{"compound": "Rh6NiAl5(010) surface", "space_group": "Cmmm", "system": "film thickness 12.6 Å", "method": "DFT-r2SCAN", "remark": "doubtful", "E_vac − EF [eV]": 4.86}
{"compound": "FeNi2Pt4", "space_group": "Immm", "method": "DFT-r2SCAN", "remark": "doubtful: it includes the strain energy of another functional's geometry", "formation energy [eV per atom]": -0.19}
{"compound": "NaBa2O6I", "space_group": "Fm-3m", "system": "(110) surface, 5.9 Å film", "method": "DFT-r2SCAN", "calculated direct band gap [eV]": 2.990}
{"compound": "CaCu3O4", "space_group": "Cmmm", "method": "BEEF-vdW", "remark": "doubtful: the moment doesn't fit the electron count, so bands are partly filled on this k-mesh", "calculated energy of the lowest unoccupied state relative to the highest occupied state [eV]": 0.000}
{"compound": "BeZn3Te4(100) surface", "space_group": "I-42m", "system": "film thickness 8.9 Å", "method": "DFT-PBEsol", "conduction band minimum below the vacuum level [eV]": 4.53}
{"compound": "ScTiO", "space_group": "P4/nmm", "system": "neutral scandium-site vacancy, 24-atom supercell, referenced to the pure elements", "method": "DFT-r2SCAN", "energy of formation [eV]": 1.23}
{"compound": "RhPdCu6", "space_group": "P4/mmm", "system": "neutral rhodium-on-copper antisite defect (next to 8 Cu, 2 Pd and 2 Rh), 32-atom supercell, referenced to the pure elements", "method": "r²SCAN+SOC", "remark": "doubtful: it includes the strain energy of another functional's geometry", "energy of formation [eV]": 0.39}
{"compound": "Sr2AsI", "system": "(11-20) film, about 9 Å thick (on the ordered crystal's own axes), with Sb for the outermost As", "method": "DFT-HSE06", "conduction band minimum below the vacuum level [eV]": 2.42}